First-principles data

| Compound | Symmetry | Case | Method | Formation energy from the elements [eV/atom] |
|---|---|---|---|---|
| trigonal Cd(OH)Br | P-3m1 | - | DFT (r2SCAN) | -1.1 |
| tetragonal TiVCo2SnBi | I-4 | non-spin-polarized | DFT (r2SCAN) | -0.2 |